{"compound": "Ba2AlSbO6", "space_group": "Fm-3m", "system": "holes", "method": "r2SCAN + SOC", "thermoelectric power at 900 K and a carrier density of 1e+18 cm⁻³ [μV K⁻¹]": 841, "thermoelectric power at 900 K and a carrier density of 1e+19 cm⁻³ [μV K⁻¹]": 643, "thermoelectric power at 900 K and a carrier density of 1e+20 cm⁻³ [μV K⁻¹]": 445, "thermoelectric power at 900 K and a carrier density of 1e+21 cm⁻³ [μV K⁻¹]": 248}
{"compound": "YVB4", "space_group": "Pbam", "method": "PBEsol", "phonon energy at 50% accumulation of the 77 K electrical resistivity [meV]": 25}
{"compound": "LuPtIn", "space_group": "P-62m", "method": "r2SCAN", "plasma frequency along the a axis [eV]": 3.3, "plasma energy along the c axis [eV]": 5.5}
{"compound": "LiBiO2", "space_group": "Ibam", "system": "holes", "method": "r2SCAN + SOC", "thermoelectric power at 600 K and a carrier density of 1e+18 cm⁻³ [μV K⁻¹]": 682, "thermoelectric power at 600 K and a carrier density of 1e+19 cm⁻³ [μV K⁻¹]": 483, "thermoelectric power at 600 K and a carrier density of 1e+20 cm⁻³ [μV K⁻¹]": 286, "thermoelectric power at 600 K and a carrier density of 1e+21 cm⁻³ [μV K⁻¹]": 96}
{"compound": "Cs2LiScCl6", "space_group": "R-3m", "method": "HSE06", "high-frequency dielectric constant": 2.89, "refraction index": 1.70, "double refraction": 0.006, "sub-bandgap reflectance": 0.067, "electronic polarizability α_e [Å³ per formula unit]": 24.8}
{"compound": "NdSeF", "space_group": "P4/nmm", "system": "holes", "method": "r2SCAN + SOC", "thermoelectric power at room temperature and a carrier density of 1e+18 cm⁻³ [μV K⁻¹]": 464, "thermoelectric power at room temperature and a carrier density of 1e+19 cm⁻³ [μV K⁻¹]": 271, "thermoelectric power at room temperature and a carrier density of 1e+20 cm⁻³ [μV K⁻¹]": 104, "thermoelectric power at room temperature and a carrier density of 1e+21 cm⁻³ [μV K⁻¹]": 30}
{"compound": "wurtzite-derived Mg2SbN3", "system": "electron carriers", "method": "HSE06 + SOC", "thermoelectric power at 600 K and a carrier density of 1e+18 cm⁻³ [μV K⁻¹]": -404, "thermoelectric power at 600 K and a carrier density of 1e+19 cm⁻³ [μV K⁻¹]": -214, "thermoelectric power at 600 K and a carrier density of 1e+20 cm⁻³ [μV K⁻¹]": -72}
{"compound": "InSbS", "space_group": "C2/m", "method": "r2SCAN+rVV10", "averaged In self-IFC [N/m]": 130, "averaged Sb self-IFC [N/m]": 114, "averaged S self-IFC [N/m]": 107}